Simulation summary

HfO$_2$(011) (Pbca) with a cubic ZrO$_2$(110) overlayer by r2SCAN+rVV10 with HSE06 band edges => valence band discontinuity ΔE$_v$ (positive if higher in ZrO$_2$) 0.697 eV, conduction band discontinuity ΔE$_c$ (positive if higher in ZrO$_2$) -0.317 eV
Fm-3m CaF2(110) on Pm-3m K3OI(100), fit 2 by r2SCAN+rVV10 with HSE06 band edges => valence band discontinuity ΔE$_v$ (positive if higher in CaF$_2$) -5.05 eV, conduction band discontinuity ΔE$_c$ (positive if higher in CaF$_2$) 2.08 eV
ScF$_3$(100) with a KMgF$_3$(100) overlayer by r2SCAN+rVV10 with HSE06 band edges => valence band discontinuity ΔE$_v$ (positive if higher in KMgF$_3$) 3.13 eV, conduction band discontinuity ΔE$_c$ (positive if higher in KMgF$_3$) 4.14 eV
YN(100) with a LiZnN(100) overlayer by r2SCAN+rVV10 with HSE06 band edges => valence band discontinuity ΔE$_v$ (positive if higher in LiZnN) -0.0614 eV, conduction band discontinuity ΔE$_c$ (positive if higher in LiZnN) 0.773 eV
Ta$_3$I$_7$(001) with a PbTe(100) overlayer by r2SCAN+rVV10 with HSE06 band edges => valence band discontinuity ΔE$_v$ (positive if higher in PbTe) 0.954 eV, conduction band discontinuity ΔE$_c$ (positive if higher in PbTe) 0.0962 eV
BaSnO$_3$(100) with a KZnF$_3$(100) overlayer by r2SCAN+rVV10 with HSE06 band edges => valence band discontinuity ΔE$_v$ (positive if higher in KZnF$_3$) -1.85 eV, conduction band discontinuity ΔE$_c$ (positive if higher in KZnF$_3$) 1.94 eV
RbN$_3$(100) with a hexagonal MoTe$_2$(0001) overlayer by r2SCAN+rVV10 with HSE06 band edges => valence band discontinuity ΔE$_v$ (positive if higher in MoTe$_2$) 0.990 eV, conduction band discontinuity ΔE$_c$ (positive if higher in MoTe$_2$) -3.36 eV
P63mc GaN(11-20) on C2/c Y2MoO6(100) by r2SCAN+rVV10 with HSE06 band edges => valence band discontinuity ΔE$_v$ (positive if higher in GaN) 0.671 eV, conduction band discontinuity ΔE$_c$ (positive if higher in GaN) 0.539 eV
Ag$_2$ZnSnS$_4$(001) with a NaCl(100) overlayer by r2SCAN+rVV10 with HSE06 band edges => valence band discontinuity ΔE$_v$ (positive if higher in NaCl) -2.44 eV, conduction band discontinuity ΔE$_c$ (positive if higher in NaCl) 2.92 eV
TlCl(100) with a NaCl(100) overlayer by r2SCAN+rVV10 with HSE06 band edges => valence band discontinuity ΔE$_v$ (positive if higher in NaCl) -2.61 eV, conduction band discontinuity ΔE$_c$ (positive if higher in NaCl) 1.81 eV
P-3m1 MgCl2(0001) on R-3m Sb2Te2Se(0001) by r2SCAN+rVV10 with HSE06 band edges => valence band discontinuity ΔE$_v$ (positive if higher in MgCl$_2$) -4.25 eV, conduction band discontinuity ΔE$_c$ (positive if higher in MgCl$_2$) 2.54 eV
R-3c Fe2O3(0001) on R-3c Al2O3(0001) by r2SCAN+rVV10 with HSE06 band edges => valence band discontinuity ΔE$_v$ (positive if higher in Fe$_2$O$_3$) 0.866 eV, conduction band discontinuity ΔE$_c$ (positive if higher in Fe$_2$O$_3$) -3.89 eV